ωB97M-V//ωB97X-D3(BJ) predicts that the gas-phase dissociative ionization e⁻ + YCl2(OiPr) → YCl2⁺ + OiPr + 2 e⁻ (remark: not checked against measurements) has a thermochemical threshold energy at 0 K of 11.70 eV.
ωB97M-V//ωB97X-D3(BJ) predicts that the gas-phase dissociative ionization e⁻ + GaMe(NMe2)2 → Ga(NMe2)2 + CH3⁺ + 2 e⁻ (remark: not checked against measurements) has a thermochemical threshold energy at 0 K of 13.05 eV.
CCSD(T)//ωB97X-D3(BJ) predicts that the gas-phase dissociative ionization e⁻ + TeH(vinyl) → Te(vinyl)⁺ + H + 2 e⁻ (remark: not checked against measurements) has a thermochemical threshold energy at 0 K of 10.93 eV.
ωB97M-V//ωB97X-D3(BJ) gives the gas-phase ion-pair formation e⁻ + ZnMe2(thf) → ZnMe(thf)⁺ + CH3⁻ + e⁻ (thf: tetrahydrofuran) (remark: not checked against measurements) a thermochemical threshold energy at 0 K of 8.06 eV.
CCSD(T)//ωB97X-D3(BJ) predicts that the gas-phase dissociative ionization e⁻ + SiCl2(C2H4) → SiCl(C2H4)⁺ (rearranged) + Cl + 2 e⁻ (remark: not checked against measurements) has a thermochemical threshold energy at 0 K of 11.76 eV.
B2GP-PLYP-D3(BJ)//ωB97X-D3(BJ) predicts that the dissociative attachment process e + SeO(OH) → O + Se(OH)⁻ in the gas phase (remark: not checked against measurements) has a thermochemical threshold energy at 0 K of 2.37 eV.
ωB97M-V//ωB97X-D3(BJ) gives the dissociative attachment process e + SeBr(NH$_{2}$) → Br + Se(NH$_{2}$)⁻ in the gas phase (remark: not checked against measurements) a thermochemical threshold energy at 0 K of 0.68 eV.
ωB97M-V//ωB97X-D3(BJ) predicts that the reaction CoI(CO)$_{3}$(g) + e⁻ → Co(CO)$_{3}$⁺(g) + I(g) + 2e⁻ (remark: not checked against measurements; far from the other functionals; a ground state's spin is unsure) has a thermochemical threshold energy at 0 K of 9.31 eV.
r2SCAN-D4//ωB97X-D3(BJ) predicts that the gas-phase DEA reaction SnH$_{3}$Br + e⁻ → SnH$_{3}$ + Br⁻ (remark: not checked against measurements) has a thermochemical threshold energy at 0 K of 0.06 eV.
ωB97M-V//ωB97X-D3(BJ) gives the gas-phase DEA reaction Si(O)H$_{2}$ + e⁻ → Si(O)H + H⁻ (remark: not checked against measurements) a thermochemical threshold energy at 0 K of 2.74 eV.
ωB97M-V//ωB97X-D3(BJ) gives the gas-phase dissociative ionization e⁻ + BEtCl → BCl + C2H5⁺ + 2 e⁻ (remark: not checked against measurements) a thermochemical threshold energy at 0 K of 10.53 eV.
PBE0-D3(BJ)//ωB97X-D3(BJ) predicts that the gas-phase DEA channel HfCl(NH$_{2}$)$_{2}$ + e⁻ → HfCl(NH$_{2}$)⁻ + NH$_{2}$ (remark: not checked against measurements) has a thermochemical threshold energy at 0 K of 3.78 eV.
ωB97M-V//ωB97X-D3(BJ) gives the electron-induced dipolar dissociation of gaseous AlH$_{2}$(NH$_{3}$) into H⁻ and AlH(NH$_{3}$)⁺ (remark: not checked against measurements) a thermochemical threshold energy at 0 K of 8.19 eV.
CCSD(T)//ωB97X-D3(BJ) predicts that the gas-phase DEA channel Ru(CO)(PH$_{3}$) + e⁻ → Ru(PH$_{3}$)⁻ + CO (remark: not checked against measurements; a ground state's spin is unsure) has a thermochemical threshold energy at 0 K of 1.32 eV.
B2GP-PLYP-D3(BJ)//ωB97X-D3(BJ) gives the gas-phase dissociative electron attachment e⁻ + BH2(OiPr) → BH(OiPr)⁻ + H (remark: not checked against measurements) a thermochemical threshold energy at 0 K of 4.37 eV.
CCSD(T)//ωB97X-D3(BJ) predicts that the EI fragmentation Co(SiH$_{3}$)(CO)$_{2}$ + e⁻ → [CO]⁺ + Co(SiH$_{3}$)(CO) + 2e⁻ (gas phase) (remark: not checked against measurements; a ground state's spin is unsure) has a thermochemical threshold energy at 0 K of 14.98 eV.
ωB97M-V//ωB97X-D3(BJ) predicts that the gas-phase dissociative ionization e⁻ + B(allyl)Cl2 → BCl2 + allyl⁺ + 2 e⁻ (remark: not checked against measurements) has a thermochemical threshold energy at 0 K of 11.90 eV.
CCSD(T)//ωB97X-D3(BJ) predicts that the gas-phase dissociative electron attachment e⁻ + OsF3 → OsF2 + F⁻ (remark: not checked against measurements) has a thermochemical threshold energy at 0 K of 0.35 eV.
ωB97M-V//ωB97X-D3(BJ) gives the gas-phase dissociative electron attachment e⁻ + AlCl(OiPr) → Al(OiPr) + Cl⁻ (remark: not checked against measurements) a thermochemical threshold energy at 0 K of -0.77 eV.
ωB97M-V//ωB97X-D3(BJ) gives the gas-phase dissociative electron attachment e⁻ + ZnMe(NC4H8) → ZnMe⁻ + NC4H8 (ligand: pyrrolidino) (remark: not checked against measurements) a thermochemical threshold energy at 0 K of 2.11 eV.
PBE0-D3(BJ)//ωB97X-D3(BJ) predicts that the gas-phase ion-pair formation e⁻ + NiMe2 → NiMe⁺ + CH3⁻ + e⁻ (remark: not checked against measurements; a ground state's spin is unsure) has a thermochemical threshold energy at 0 K of 9.86 eV.
CCSD(T)//ωB97X-D3(BJ) gives the gas-phase dissociative ionization e⁻ + WO(NMe2) → W(NMe2)⁺ + O + 2 e⁻ (remark: not checked against measurements) a thermochemical threshold energy at 0 K of 13.76 eV.
r2SCAN-D4//ωB97X-D3(BJ) gives the gas-phase EI fragmentation pathway CF$_{2}$Cl$_{2}$ + e⁻ → CF$_{2}$Cl + Cl⁺ + 2e⁻ a thermochemical threshold energy at 0 K of 16.34 eV.
r2SCAN-D4//ωB97X-D3(BJ) predicts that the gas-phase dissociative ionization e⁻ + WOCl4(PMe3) → WOCl4 + PMe3⁺ + 2 e⁻ (remark: not checked against measurements) has a thermochemical threshold energy at 0 K of 8.54 eV.
PBE0-D3(BJ)//ωB97X-D3(BJ) gives the gas-phase dissociative ionization e⁻ + NbMe2 → NbMe⁺ + CH3 + 2 e⁻ (remark: not checked against measurements) a thermochemical threshold energy at 0 K of 9.49 eV.
PBE0-D3(BJ)//ωB97X-D3(BJ) predicts that the gas-phase ion-pair formation e⁻ + SnCpMe3 → SnCpMe2⁺ + CH3⁻ + e⁻ (remark: not checked against measurements) has a thermochemical threshold energy at 0 K of 8.74 eV.
CCSD(T)//ωB97X-D3(BJ) gives the gas-phase ion-pair formation e⁻ + Se(OMe) → Se⁻ + OCH3⁺ (rearranged) + e⁻ (remark: not checked against measurements) a thermochemical threshold energy at 0 K of 7.56 eV.
B2GP-PLYP-D3(BJ)//ωB97X-D3(BJ) gives the gas-phase DEA reaction AsFBr + e⁻ → AsBr + F⁻ (remark: not checked against measurements) a thermochemical threshold energy at 0 K of 0.92 eV.
B2GP-PLYP-D3(BJ)//ωB97X-D3(BJ) gives the reaction TiFCl$_{3}$(g) + e⁻ → TiFCl$_{2}$⁺(g) + Cl(g) + 2e⁻ (remark: not checked against measurements) a thermochemical threshold energy at 0 K of 12.97 eV.
B2GP-PLYP-D3(BJ)//ωB97X-D3(BJ) gives the gas-phase dissociative ionization e⁻ + AlH(OEt) → AlH⁺ + OEt + 2 e⁻ (remark: not checked against measurements; a structure keeps a stray imaginary mode) a thermochemical threshold energy at 0 K of 11.60 eV.
CCSD(T)//ωB97X-D3(BJ) predicts that the gas-phase dissociative ionization e⁻ + AlMe2(OH) → AlMe(OH) + CH3⁺ + 2 e⁻ (remark: not checked against measurements) has a thermochemical threshold energy at 0 K of 13.34 eV.
PBE0-D3(BJ)//ωB97X-D3(BJ) gives the gas-phase DEA reaction TiFCl$_{2}$ + e⁻ → TiCl$_{2}$ + F⁻ (remark: not checked against measurements) a thermochemical threshold energy at 0 K of 2.73 eV.